## Hf4Pd4BiSb3 (Fmm2), at the lattice parameters of Hf4Ni4BiSb3
HSE06+D3(BJ) results
calculated electronic band gap: 0.00 eV

## NaInTiF6 (P312)
HSE results
calculated electronic band gap: 3.28 eV